Simulation summary

Crystal	Space group	Theory	Remark	Surface energy γ [J/m2]
Li2 O3 Pb1(130) surface	C2/c	r2SCAN	-	0.98
β-Li2BeSiO4(032) surface	-	r2SCAN+rVV10	may be polar	1.20